{"formula": "α-Al2O3 (surface orientation (0001), no adsorbates)", "case": "ordered monolayer of the phosphonic acid C6H7O3P (R-PO(OH)2 → RPO3H* + H*, R = phenyl, H* on a surface anion)", "xc": "optB88-vdW on rev-vdW-DF2 geometries", "remark": "not checked against measurements; a small difference, which magnifies errors; at one density or more, protons moved, so the layer isn't quite the equation's product; at one density or more, includes a rearrangement of the surface", "reaction energy per added molecule (on going from 2.56 to 3.41 per nm², negative if favourable) [eV]": -2.3, "reaction energy per added molecule (on going from 3.41 to 5.11 per nm², negative if favourable) [eV]": -3.6}
{"formula": "clean CoSi2(111) terminated by a Si-Co-Si trilayer", "case": "reaction BuSH → C4H8* + HS* + H* (in which further bonds part too; BuSH = butanethiol), 1.10 nm² of surface per supercell", "xc": "optB88-vdW//r2SCAN+rVV10", "remark": "not checked against measurements; other bonds change too", "reaction energy (from the separated reactants to the adsorbed products) [eV]": -1.23}
{"formula": "gas-phase dissociative electron attachment e⁻ + Ge(OEt)4 → Ge(OEt)3 + OEt⁻", "xc": "PBE0-D3(BJ)//ωB97X-D3(BJ)", "remark": "not checked against measurements", "thermochemical threshold energy at 0 K [eV]": 2.19}
{"formula": "A-type lanthanum oxide", "case": "Si atom occupying a La lattice site, charge state +1", "xc": "DFT (r2SCAN)", "Bader charge of O (mean over 2 atoms 1.6 Å from the defect's centre) [e]": -1.56, "Bader charge of O (mean over 2 atoms 1.7 Å from the defect's centre) [e]": -1.54, "Bader charge of La (mean over 3 atoms 3.3 Å from the defect's centre) [e]": 2.09, "Bader charge of O (one atom 3.6 Å from the defect's centre) [e]": -1.40, "Bader charge of O (mean over 2 atoms 3.7 Å from the defect's centre) [e]": -1.40, "Bader charge of La (mean over 5 atoms 4.0 Å from the defect's centre) [e]": 2.12}
{"formula": "gas-phase dissociative electron attachment e⁻ + ZnCl(hmds) → Zn(hmds)⁻ + Cl", "case": "hmds: bis(trimethylsilyl)amido", "xc": "ωB97M-V//ωB97X-D3(BJ)", "remark": "not checked against measurements", "thermochemical threshold energy at 0 K [eV]": 2.84}
{"formula": "clean (111) surface of copper", "case": "reaction Ru(EtCp)2 → C14H17Ru* + H* (by C-H scission; Ru(EtCp)2 = bis(ethylcyclopentadienyl)ruthenium) at a full inhibitor layer of 1-octanethiol (bound by OctSH → C8H17S* + ½ H2; 6.1 per nm²), 10 Pa gas pressure, 1.48 nm² cell", "xc": "transition-state theory on r2SCAN+rVV10", "remark": "not checked against measurements; a structure isn't fully relaxed; a surface atom is drawn up, over an unknown barrier; from a constrained structure, not a true saddle; with estimated vibrations", "log10 of the prefactor of the reaction from the adsorbed state in s⁻¹ (250 °C)": 13.9, "log10 of the rate constant of the reaction from the adsorbed state in s⁻¹ (250 °C)": -75.5}
{"formula": "the reaction Ni(iPr-amd)* → Ni* + iPr-amd* on Si-terminated NiSi2(111)", "case": "iPr-amd: N,N'-diisopropylacetamidinate", "xc": "harmonic transition-state theory on r2SCAN+rVV10//rev-vdW-DF2", "remark": "the same calculation in rev-vdW-DF2 missed its lab check on barriers; the surface itself rearranges; the barrier may be too low, as DFT didn't follow the whole path", "log10 of the forward rate constant in s⁻¹ (200 °C)": -4.5, "log10 of the forward rate constant in s⁻¹ (300 °C)": -1.4, "log10 of the forward rate constant in s⁻¹ (400 °C)": 0.8, "log10 of the backward rate constant in s⁻¹ (300 °C, per site at unit coverages)": 3.5}
{"formula": "4H-SiC", "sg": "P63mc", "case": "P on Si's site next to interstitial C, 4H polytype, charge +1, Cs symmetry, local vibrational mode: the 3rd highest of 4, an asymmetric Si-C-Si stretch", "xc": "DFT (r2SCAN)", "remark": "the ground state's spin is unsure; may lie within the host's longitudinal optical band", "isotope shift of the harmonic wavenumber (¹³C in place of ¹²C at the defect's C) [cm-1]": -29.0}